Simulation summary

crystal; system; method; result
transition state of the gas-phase ligand metathesis of PtF6 with AlCl3 yielding PtClF5 and AlCl2F; triplet path; ωB97X-D3(BJ); "forming Al–F bond length 1.74 Å; Mayer bond index for the forming Al-F bond 0.80"
post-reactive complex for AlF3 + SiCl4 → AlClF2 + SiCl3F (ligand exchange, gas phase); singlet; ωB97X-D3(BJ); "aluminum–fluorine distance for the bond that the reaction cleaves 1.97 Å; Mayer bond order (MBO) of the Al–F bond cleaved during the reaction 0.37; silicon–chlorine distance for the bond that the reaction cleaves 4.27 Å; Mayer bond order (MBO) of the Si–Cl bond cleaved during the reaction 0.00; distance between the Al and Cl atoms that become bonded in the reaction 2.08 Å; Al-Cl MBO (bond formed on reaction) 1.20"
aqueous [AlF(H2O)4-F]⁺; before any attack on the bond shown by the dash; B3LYP-D4/C-PCM; interatomic distance r(Al-F) for the bond to the departing group 1.732 Å
the product complex of the gas-phase ligand exchange HfF4 + AlI3 → HfF3I + AlFI2; singlet; ωB97X-D3(BJ); "distance between the Al and F atoms that become bonded in the reaction 1.79 Å; Al-F MBO (bond formed on reaction) 0.65"
post-reactive complex for ZrF4 + AlCl3 → ZrClF3 + AlCl2F (ligand exchange, gas phase); singlet; ωB97X-D3(BJ); "distance between the Al and F atoms that become bonded in the reaction 1.78 Å; Al-F MBO (bond formed on reaction) 0.68"
the product complex of the gas-phase ligand exchange WF6 + Al(C2H5)3 → W(C2H5)F5 + Al(C2H5)2F; singlet; ωB97X-D3(BJ); "distance between the Al and F atoms that become bonded in the reaction 1.82 Å; Al-F MBO (bond formed on reaction) 0.57"
encounter complex for gas-phase conversion of PtF6 and AlH3 into PtHF5 and AlH2F by ligand exchange; triplet; ωB97X-D3(BJ); "distance between the Al and F atoms that become bonded in the reaction 1.84 Å; Al-F MBO (bond formed on reaction) 0.61"
the gas-phase ligand exchange AlF3 + Si2H6 → AlHF2 + SiH3SiH2F; -; ωB97X-D3(BJ); "distance between the Al and F atoms of the reacting bond in the first reactant 1.64 Å; MBO of the reacting Al–F bond in reactant 1 1.15; net charge on the Al atom in reactant 1 by Hirshfeld partitioning 0.86 e; Si–H interatomic distance for the bond undergoing reaction in the second reactant 1.49 Å; Mayer bond index for the Si-H bond that reacts in the second reactant 0.95; partial atomic charge (Hirshfeld) on the reacting silicon of the second reactant 0.2 e"
transition state of the gas-phase ligand metathesis of AlF3 with SiCl4 yielding AlClF2 and SiCl3F; singlet path; ωB97X-D3(BJ); "length of the breaking Al–F bond 1.80 Å; Mayer bond order (MBO) of the Al–F bond being broken 0.60; length of the breaking Si–Cl bond 2.41 Å; Mayer bond order (MBO) of the Si–Cl bond being broken 0.60; forming Al–Cl bond length 2.19 Å; Mayer bond index for the forming Al-Cl bond 0.78"
gas-phase ligand-exchange reaction AlF3 + SiCl4 → AlClF2 + SiCl3F; -; ωB97X-D3(BJ); "distance between the Al and F atoms of the reacting bond in the first reactant 1.64 Å; MBO of the reacting Al–F bond in reactant 1 1.15; net charge on the Al atom in reactant 1 by Hirshfeld partitioning 0.86 e; Si–Cl interatomic distance for the bond undergoing reaction in the second reactant 2.02 Å; Mayer bond index for the Si-Cl bond that reacts in the second reactant 1.25; Hirshfeld atomic charge q(Si) in the second reactant 0.34 e"
intermediate in the gas-phase exchange of ligands between AlF3 and Al(CH3)2Cl to give AlClF2 and Al(CH3)2F; singlet, with both the old and the new bonds; ωB97X-D3(BJ); "aluminum–fluorine distance for the bond that the reaction cleaves 1.78 Å; Mayer bond order (MBO) of the Al–F bond cleaved during the reaction 0.66; aluminum–chlorine distance for the bond that the reaction cleaves 2.36 Å; Mayer bond order (MBO) of the Al–Cl bond cleaved during the reaction 0.54; distance between the Al and Cl atoms that become bonded in the reaction 2.22 Å; Al-Cl MBO (bond formed on reaction) 0.77"
abstraction AlF3(g) + SiH3(g) → AlF2(g) + SiH3F(g); -; ωB97X-D3(BJ); "distance between the Al and F atoms of the reacting bond in the first reactant 1.64 Å; MBO of the reacting Al–F bond in reactant 1 1.15; net charge on the Al atom in reactant 1 by Hirshfeld partitioning 0.86 e"